Calculated properties

Formula	Space group	System	Method	Result
CoGaSe3	#36	-	r2SCAN+rVV10	density 5.99 g/cm³; energy above competing phases 74 meV/atom; cohesive energy 3.68 eV/atom
thortveitite-type indium disilicate	-	(110)-oriented surface	r2SCAN	surface energy 1.00 J/m2